* Pd at the Σ13 (431)[1̄11] STGB in fcc Cu, Cu substitutional site, 1.6 Å off the boundary plane, 1 solute/0.98 nm²: r²SCAN (remark: this method missed its lab check) E_seg relative to a substitutional site in bulk Cu (negative if bound) -0.19 eV